First-principles data

Q: What does PET-OMAD-S+D3(BJ) (machine-learned potential) give for Al4P3As [Amm2]?
A: The incompressibility is 83 GPa.

Q: What does PET-OMat-S (machine-learned potential) give for Fe1 Ir3 Sn4 [R3, no. 146] (remark: not the ground state)?
A: The incompressibility is 154 GPa.